With DFT-PBEsol, we obtain for Si substituting for Sn (7-fold site) in Ru3Sn7 (space group Im-3m) (1 in 28) a ΔE_sub of 0.1 eV.
With DFT-r2SCAN, we obtain for the point defect Ge_In (site 3 of 7) in In7NP6 (space group Cm) (1 out of 21) a ΔE_sub of 1.1 eV.
Calculations on the point defect As_Pd in B20 PdAl (1 out of 16) with DFT-r2SCAN (remark: doubtful) yield a ΔE_sub of 2.8 eV.
Calculations on F substituting for N (site 1 of 3) in Zr6N5 (space group C2/m) (1 in 15) with DFT-HSE06 yield a ΔE_sub of 0.8 eV.
With DFT-PBEsol, we obtain for the point defect Sr_La in rhombohedral perovskite LaCrO3 (1 out of 8) a ΔE_sub of 1.5 eV.
With DFT-HSE06, we obtain for the point defect Sn_Ge in ScNi9Ge2 (space group P4/mmm) (1 out of 8) a ΔE_sub of 0.4 eV.
With r²SCAN+D3(BJ)-ATM, we obtain for Cl substituting for S (site 1 of 4) in TiMo3S4Se4 (space group P3m1) (1 in 16) a ΔE_sub of 1.0 eV.
With vdW-DF2, we obtain for the point defect Re_Cu in T′-La2CuO4 (space group I4/mmm) (1 out of 5) (remark: doubtful: it includes the strain energy of another functional's geometry) a ΔE_sub of -1.3 eV.
Calculations on the point defect Ta_Zr in ZrV2Ga4 (space group I4/mmm) (1 out of 4) with DFT-PBEsol yield a ΔE_sub of 1.5 eV.
Calculations on the point defect Se_S in HgIn4P4S (space group R3m) (1 out of 4) with BEEF-vdW (remark: doubtful: it includes the strain energy of another functional's geometry) yield a ΔE_sub of 0.1 eV.
With SevenNet-l3i5+D3(BJ) (machine-learned potential), we obtain for the point defect Te_Se in Bi2O2Se (space group I4/mmm) (1 out of 5) a ΔE_sub of 0.4 eV.
With DFT (LDA), we obtain for the point defect Pb_Al in beta′-TiNi2Al (1 out of 8) (remark: doubtful: it includes the strain energy of another functional's geometry) a ΔE_sub of 1.9 eV.